Computed values

r2SCAN meta-GGA predicts that a Zn atom (bonded to 5 O; 3.54 Å from the defect) at an O vacancy (charge 0; the missing O was bonded to 2 In, 1 Ga and 1 Zn; nearest metals Ga at 1.5 Å, Zn at 2.2 Å, In at 2.3 Å, In at 2.8 Å and Ga at 3.3 Å) in InGaZnO4 (amorphous, quench rate = 270 K/ps) (remark: not checked against measurements; a learned potential made the glass; with the core hole its sign may differ) has an initial-state contribution to the Zn 1s binding energy shift from the average over Zn atoms in the defect-free film of 0.05 eV and an initial-state contribution to the Zn 1s binding energy shift, referenced to the same atom with no defect present of 0.14 eV.